First-principles data

| Compound | Symmetry | Theory | Density of states at the Fermi level [per eV per atom] |
|---|---|---|---|
| tetragonal Er-Co-Ga compound Er₄Co₃Ga₁₆ | P4/mmm | r²SCAN | 0.16 |
| tetragonal CaFeRuB₂ (calcium iron ruthenium boride) | I4̄m2 | r²SCAN | 0.21 |
| orthorhombic Sc-Ti-Pd compound ScTi₂Pd₃ | Cmmm | r²SCAN | 0.82 |
| cubic Sc₆Mg₂O (scandium magnesium oxide) | Fm3̄m | r²SCAN | 0.81 |
| ThRuGa2 | P21/m | r²SCAN | 0.41 |
| hexagonal Zn-Ga-Sn compound Zn₃Ga₃Sn | P6₃/mmc | r²SCAN | 0.33 |
| hexagonal Tm-Zn compound Tm₂Zn₁₇ | P6₃/mmc | r²SCAN | 0.24 |
| monoclinic AgGeIrO₆ | C2/c | r²SCAN | 0.11 |
| cubic Y-Sc-Zn compound YScZn₄ | F4̄3m | r²SCAN | 0.64 |
| V3Mn4Fe | P4/mmm | r²SCAN | 0.67 |
| orthorhombic Hf₃Zr₅N₂ (hafnium zirconium nitride) | Ibam | r²SCAN | 0.83 |
| orthorhombic Ni-Pd compound NiPd₃ | Pmm2 | r²SCAN | 1.08 |